r2SCAN+rVV10 predicts that BaLa2Se4 (I-42d) has a zz component of the Ba electric-field-gradient tensor in its principal axis system of 2.09 ×10²¹ V/m², an asymmetry parameter η of the Ba EFG tensor of 0.00, a magnitude of the Ba quadrupole coupling constant of 11.9 MHz, a highest-frequency Ba NQR line of 5.96 MHz, a zz component of the La electric-field-gradient tensor in its principal axis system of 6.33 ×10²¹ V/m² and an asymmetry parameter η of the La EFG tensor of 0.89.

r2SCAN+rVV10 predicts that SrCaMgSbAs (Cmc2_1) has a zz component of the Sb electric-field-gradient tensor in its principal axis system of 7.97 ×10²¹ V/m², an asymmetry parameter η of the Sb EFG tensor of 0.48, a magnitude of the Sb quadrupole coupling constant of 105 MHz, a highest-frequency Sb NQR line of 30.1 MHz, a zz component of the As electric-field-gradient tensor in its principal axis system of 4.84 ×10²¹ V/m² and an asymmetry parameter η of the As EFG tensor of 0.49.